FeMg₄O₅ (I4/m) was studied in PBEsol+U (remark: without LO-TO splitting), where its highest-frequency Γ mode without LO–TO splitting equals 517 1/cm.
Within r2SCAN+U, WBeO₄ (I4₁/a) is found to have a density of 8.42 g/cc and an E_hull (compound itself excluded from the hull) of 159 meV atom⁻¹.
famatinite (Cu₃SbS₄) was studied in r²SCAN, where its bulk modulus B equals 77 GPa.
Zn3BeS4 (P-43m) (temperature: 300) was studied in Boltzmann equation in r2SCAN, where its r2SCAN direction-averaged lattice thermal conductivity κL at 300 K equals 18.0 W m-1 K-1, its lattice thermal conductivity along the least conductive direction at 300 K (BTE, r2SCAN) equals 18.01 W m-1 K-1, its max/min LTC anisotropy at 300 K (DFT-r2SCAN + BTE) equals 1.00, its mean phonon Γ/ω at 300 K (r2SCAN BTE) equals 0.83 % and its wave-like tunneling fraction of the lattice thermal conductivity at 300 K from the Boltzmann transport equation with r2SCAN equals 1.06 %.